P63/mmc Ti2AlC(0001) on R-3m Sb2Te3(0001) / r2SCAN+rVV10 / shortest interfacial contact distance: 2.62 Å / interface dipole potential step ΔV: 0.455 eV
Cu(100) grown on Ca2Si(001) / r2SCAN+rVV10 / shortest interfacial contact distance: 2.51 Å / interface dipole potential step ΔV: 2.15 eV
YH2(110) grown on TiO2(110) [P42/mnm] / r2SCAN+rVV10 / shortest interfacial contact distance: 2.24 Å / interface dipole potential step ΔV: -3.29 eV
Ti2AlC(0001) grown on MgBr2(0001) / r2SCAN+rVV10 / shortest interfacial contact distance: 3.69 Å / interface dipole potential step ΔV: 0.400 eV
InTe(100) grown on AlInP2(100) [zincblende (110)] / r2SCAN+rVV10 / shortest interfacial contact distance: 2.51 Å / interface dipole potential step ΔV: -0.419 eV
P63/mmc Ti(0001) on I-42d CuGaS2(101) / r2SCAN+rVV10 / shortest interfacial contact distance: 2.36 Å / interface dipole potential step ΔV: -0.137 eV
Ta2C(0001) grown on V2Se9(110) / r2SCAN+rVV10 / shortest interfacial contact distance: 2.49 Å / interface dipole potential step ΔV: -0.0644 eV
F-43m BP(110) on Im-3 CoSb3(110) / r2SCAN+rVV10 / shortest interfacial contact distance: 2.12 Å
Ho(0001) grown on CaGe2O5(10-1), lattice match 2 / r2SCAN+rVV10 / shortest interfacial contact distance: 2.11 Å / interface dipole potential step ΔV: -2.00 eV
Zr(0001) grown on WS2(0001), lattice match 2 / r2SCAN+rVV10 / shortest interfacial contact distance: 2.58 Å / interface dipole potential step ΔV: -0.133 eV
cubic C(110) grown on SrWO4(112), lattice match 2 / r2SCAN+rVV10 / shortest interfacial contact distance: 1.42 Å
Au(111) grown on AlSb(111)B / r2SCAN+rVV10 / shortest interfacial contact distance: 2.47 Å / interface dipole potential step ΔV: -0.0276 eV
Sm2O2S(01-11) grown on Si(100) / r2SCAN+rVV10 / shortest interfacial contact distance: 1.71 Å / interface dipole potential step ΔV: -2.10 eV
ScAl3(110) grown on SnO2(100) / r2SCAN+rVV10 / shortest interfacial contact distance: 1.75 Å / interface dipole potential step ΔV: -2.44 eV
Pnnm FeP2(010) on P3221 SiO2(10-10) / r2SCAN+rVV10 / shortest interfacial contact distance: 1.60 Å
TaO2(100) grown on Rb2Se3(110) / r2SCAN+rVV10 / shortest interfacial contact distance: 2.52 Å / interface dipole potential step ΔV: 0.715 eV
MoC(10-10) grown on CaIn2P2(0001) / r2SCAN+rVV10 / shortest interfacial contact distance: 2.23 Å / interface dipole potential step ΔV: 0.876 eV
Ti2GaN(0001) grown on SiO2(001) [P41212] / r2SCAN+rVV10 / shortest interfacial contact distance: 2.02 Å
Fm-3m Ir2P(110) on Pmc21 InGaN2(100) [wurtzite (11-20)] / r2SCAN+rVV10 / shortest interfacial contact distance: 2.19 Å / interface dipole potential step ΔV: 0.901 eV
TbMg(100) grown on Li2O(111) / r2SCAN+rVV10 / shortest interfacial contact distance: 2.31 Å / interface dipole potential step ΔV: 2.47 eV
P-6m2 WC(10-10) on Fd-3m ZnGa2O4(110) / r2SCAN+rVV10 / shortest interfacial contact distance: 1.40 Å / interface dipole potential step ΔV: -0.0433 eV
MoSi2(001) grown on Ag2SiS3(001) / r2SCAN+rVV10 / shortest interfacial contact distance: 2.46 Å / interface dipole potential step ΔV: 0.0114 eV
Fm-3m TaC(100) on I-42d AgAlTe2(103) / r2SCAN+rVV10 / shortest interfacial contact distance: 2.06 Å / interface dipole potential step ΔV: -1.67 eV
Ta(110) grown on AlGa3N4(010) [wurtzite (11-20)] / r2SCAN+rVV10 / shortest interfacial contact distance: 2.06 Å / interface dipole potential step ΔV: 0.920 eV